revTPSS predicts that fcc Al (under 8 GPa pressure) has an electronic density of states near the Fermi level (within about 0.2 eV) of 0.363 states/eV per atom and a ⟨v_F⟩ of 14.61 10⁵ m/s. r2SCAN meta-GGA gives Cu2HgPbTe4 (I-42m, tetragonal) an electronic density of states near the Fermi level (within about 0.2 eV) of 0.235 states/eV per atom. LAK gives B2 PdAl (Pm-3m, cubic) an electronic density of states near the Fermi level (within about 0.2 eV) of 0.308 states/eV per atom and a ⟨v_F⟩ of 10.84 10⁵ m/s. DFT (PBEsol) gives Ag2NiSn (F-43m, cubic) (-1% [001] uniaxial strain) an electronic density of states near the Fermi level (within about 0.2 eV) of 0.416 states/eV per atom, a ⟨v_F⟩ of 8.024 10⁵ m/s, an E(ε) − E(0) of 0.261 meV per atom and an applied uniaxial stress (σ > 0 for tension) of -0.253 GPa. r2SCAN meta-GGA gives Ru3SnC (Pm-3m, cubic) an electronic density of states near the Fermi level (within about 0.2 eV) of 0.280 states/eV per atom. r2SCAN+rVV10 gives CoNi2 (P-3m1, trigonal) (+6.75% [1-100]/[0001] shear strain) an electronic density of states near the Fermi level (within about 0.2 eV) of 1.004 states/eV per atom, a ⟨v_F⟩ of 3.584 10⁵ m/s, a DOS spin polarization near E_F of -72.65 % and a max. atomic spin moment m_s of 1.921 μ_B. DFT (PBE) gives PtAuSn8 (C222, orthorhombic) (under biaxial strain of -2.4% in the (010) plane) (remark: doubtful) an electronic density of states near the Fermi level (within about 0.2 eV) of 0.468 states/eV per atom. DFT (PBE) gives CoAgMgSb (Pmn21, orthorhombic) an electronic density of states near the Fermi level (within about 0.2 eV) of 0.570 states/eV per atom, a DOS spin polarization near E_F of -15.07 % and a max. atomic spin moment m_s of 0.267 μ_B. DFT (PBE) gives Li2AuGe (F-43m, cubic) an electronic density of states near the Fermi level (within about 0.2 eV) of 0.255 states/eV per atom and a ⟨v_F⟩ of 9.765 10⁵ m/s. revPBE predicts that rock salt TiN (under biaxial strain of +3% in the (001) plane) has an electronic density of states near the Fermi level (within about 0.2 eV) of 0.458 states/eV per atom and a ⟨v_F⟩ of 6.611 10⁵ m/s. r2SCAN+D3(BJ) gives a sheet of In2Te3 (biaxial in-plane strain ε = +0.75%) an electronic density of states near the Fermi level (within about 0.2 eV) of 0.285 states/eV per atom. AM05 predicts that Sn (Ia-3, cubic) has an electronic density of states near the Fermi level (within about 0.2 eV) of 0.295 states/eV per atom. optB88-vdW gives WSn2Se6 (C2/m, monoclinic) an electronic density of states near the Fermi level (within about 0.2 eV) of 0.497 states/eV per atom. PW91 predicts that a sheet of CuSnO2 (+0.75% biaxial strain in its plane) (remark: doubtful) has an electronic density of states near the Fermi level (within about 0.2 eV) of 0.240 states/eV per atom. DFT (PBE) predicts that NbReB (Fmmm, orthorhombic) (under uniaxial strain of +3% in the [001] direction, other dimensions fixed) has an electronic density of states near the Fermi level (within about 0.2 eV) of 0.690 states/eV per atom, an E(ε) − E(0) of 16.39 meV per atom and an applied uniaxial stress (σ > 0 for tension) of 13.60 GPa. DFT (PBE) gives LuAu2 (I4/mmm) an electronic density of states near the Fermi level (within about 0.2 eV) of 0.329 states/eV per atom, an intraband plasma frequency ω_p (isotropic average) of 5.136 eV, a free-carrier plasma energy in the ab plane of 5.083 eV, an ω_p ∥ c of 5.241 eV, an orientationally averaged ρλ figure of merit of 15.31 10⁻¹⁶ Ω m² and a ρ_0λ within the basal plane of 16.29 10⁻¹⁶ Ω m².